formula & space group & case & functional & remark & result \\
\hline
Ru2Al3 & I4/mmm & Zn diffusion via vacancies, substitutional on the Al site, paired with an Al vacancy, chemical potentials limited by the elemental phases or spontaneous vacancy formation, competing compounds neglected & PBEsol on r²SCAN geometries & the same calculation in r2SCAN missed its lab check; an upper bound; diffusion in real samples may be far faster & activation energy of diffusion with equilibrium vacancies (Ru-rich) 2.86 eV; activation energy of diffusion with equilibrium vacancies (Al-rich) 3.98 eV \\
Pd2Si & P-62m & W diffusion via vacancies, substitutional on the Pd site, paired with a Pd vacancy, chemical potentials limited by the elemental phases or spontaneous vacancy formation, competing compounds neglected & r2SCAN meta-GGA & this method missed its lab check; diffusion in real samples may be far faster & activation energy of diffusion with equilibrium vacancies (Pd-rich) 2.96 eV; activation energy of diffusion with equilibrium vacancies (Si-rich) 1.92 eV \\
RhSi & Pnma & In diffusion via vacancies, at a Si lattice site with a paired Si vacancy, cell axes ordered b < a < c, rich limits bounded by the pure elements or by spontaneously forming vacancies, no competing compounds included & r2SCAN meta-GGA & this method missed its lab check; diffusion in real samples may be far faster & activation energy of diffusion with equilibrium vacancies (Rh-rich) 2.28 eV; activation energy of diffusion with equilibrium vacancies (Si-rich) 3.97 eV \\
VN & P-6m2 & Cd diffusion via vacancies, substitutional on the N site, paired with a N vacancy, chemical potentials limited by the elemental phases or spontaneous vacancy formation, competing compounds neglected & PBEsol on r²SCAN geometries & the same calculation in r2SCAN missed its lab check; a structure wasn't relaxed in its final electronic state; an upper bound; diffusion in real samples may be far faster & activation energy of diffusion with equilibrium vacancies (V-rich) 3.45 eV; activation energy of diffusion with equilibrium vacancies (N-rich) 6.20 eV \\
ZrB2 & P6/mmm & Sc diffusion via vacancies, substitutional on the Zr site, paired with a Zr vacancy, chemical potentials limited by the elemental phases or spontaneous vacancy formation, competing compounds neglected & r2SCAN meta-GGA & this method missed its lab check; may not be converged with the cell's size; diffusion in real samples may be far faster & activation energy of diffusion with equilibrium vacancies (Zr-rich) 11.30 eV; activation energy of diffusion with equilibrium vacancies (B-rich) 8.10 eV \\
Nb2N & P-31m & La diffusion via vacancies, substitutional on the Nb site, paired with a Nb vacancy, chemical potentials limited by the elemental phases or spontaneous vacancy formation, competing compounds neglected & PBEsol on r²SCAN geometries & the same calculation in r2SCAN missed its lab check; diffusion in real samples may be far faster & activation energy of diffusion with equilibrium vacancies (Nb-rich) 6.01 eV; activation energy of diffusion with equilibrium vacancies (N-rich) 4.40 eV \\
Rh & Fm-3m & Bi diffusion via vacancies, occupying the Rh lattice site, associated with a missing Rh atom & optB86b-vdW on r²SCAN geometries & the same calculation in r2SCAN missed its lab check on differences between solutes & activation energy of diffusion with equilibrium vacancies 3.35 eV; activation energy of diffusion at a fixed vacancy concentration 1.31 eV \\
Ni2Si & Pnma & Pt diffusion via vacancies, at a Ni lattice site with a paired Ni vacancy, cell axes ordered b < a < c, rich limits bounded by the pure elements or by spontaneously forming vacancies, no competing compounds included & PBEsol on r²SCAN geometries & the same calculation in r2SCAN missed its lab check; diffusion in real samples may be far faster & activation energy of diffusion with equilibrium vacancies (Ni-rich) 2.45 eV; activation energy of diffusion with equilibrium vacancies (Si-rich) 1.51 eV \\
Ni2Al3 & P-3m1 & Hf diffusion via vacancies, substitutional on the Al site, paired with an Al vacancy, chemical potentials limited by the elemental phases or spontaneous vacancy formation, competing compounds neglected & r2SCAN meta-GGA & this method missed its lab check; an upper bound; diffusion in real samples may be far faster & activation energy of diffusion with equilibrium vacancies (Ni-rich) 2.74 eV; activation energy of diffusion with equilibrium vacancies (Al-rich) 3.81 eV \\
HfB2 & P6/mmm & Mo migration by the vacancy mechanism, on Hf's site, paired with a vacancy of Hf, rich limits set by the pure elements or spontaneous vacancies, ignoring other compounds & optB86b-vdW on r²SCAN geometries & the same calculation in r2SCAN missed its lab check; may not be converged with the cell's size; a lower path may be missing; diffusion in real samples may be far faster & activation energy of diffusion with equilibrium vacancies (Hf-rich) 10.81 eV; activation energy of diffusion with equilibrium vacancies (B-rich) 7.69 eV \\
ZrSi2 & Cmcm & Li diffusion via vacancies, on Si's site, paired with a Si vacancy, axes c < a < b, rich limits from the pure elements or spontaneous vacancy formation, competing phases ignored & r2SCAN meta-GGA & this method missed its lab check; diffusion in real samples may be far faster & activation energy of diffusion with equilibrium vacancies (Zr-rich) 1.44 eV; activation energy of diffusion with equilibrium vacancies (Si-rich) 2.23 eV \\
NiSi & Pnma & Cd diffusion via vacancies, at a Si lattice site with a paired Si vacancy, cell axes ordered b < a < c, rich limits bounded by the pure elements or by spontaneously forming vacancies, no competing compounds included & optB86b-vdW on r²SCAN geometries & the same calculation in r2SCAN missed its lab check; an upper bound; diffusion in real samples may be far faster & activation energy of diffusion with equilibrium vacancies (Ni-rich) 2.24 eV; activation energy of diffusion with equilibrium vacancies (Si-rich) 3.22 eV \\
AuAl2 & Fm-3m & Ge diffusion via vacancies, substitutional on the Al site, paired with an Al vacancy, chemical potentials limited by the elemental phases or spontaneous vacancy formation, competing compounds neglected & PBEsol on r²SCAN geometries & the same calculation in r2SCAN missed its lab check; diffusion in real samples may be far faster & activation energy of diffusion with equilibrium vacancies (Au-rich) 1.97 eV; activation energy of diffusion with equilibrium vacancies (Al-rich) 2.65 eV \\
IrO2 & P42/mnm & Au diffusion via vacancies, substitutional on the Ir site, paired with an Ir vacancy, chemical potentials limited by the elemental phases or spontaneous vacancy formation, competing compounds neglected & optB86b-vdW on r²SCAN geometries & the same calculation in r2SCAN missed its lab check; a structure wasn't relaxed in its final electronic state; diffusion in real samples may be far faster & activation energy of diffusion with equilibrium vacancies (Ir-rich) 7.24 eV; activation energy of diffusion with equilibrium vacancies (O-rich) 4.40 eV \\
NiSi2 & Fm-3m & Ru diffusion via vacancies, substitutional on the Ni site, paired with a Ni vacancy, chemical potentials limited by the elemental phases or spontaneous vacancy formation, competing compounds neglected & RPBE on r²SCAN geometries & the same calculation in r2SCAN missed its lab check; an upper bound; diffusion in real samples may be far faster & activation energy of diffusion with equilibrium vacancies (Ni-rich) 5.73 eV; activation energy of diffusion with equilibrium vacancies (Si-rich) 4.79 eV \\
TaC & Fm-3m & Fe diffusion via vacancies, substitutional on the Ta site, paired with a Ta vacancy, chemical potentials limited by the elemental phases or spontaneous vacancy formation, competing compounds neglected & PBEsol on r²SCAN geometries & the same calculation in r2SCAN missed its lab check; diffusion in real samples may be far faster & activation energy of diffusion with equilibrium vacancies (Ta-rich) 7.72 eV; activation energy of diffusion with equilibrium vacancies (C-rich) 7.29 eV \\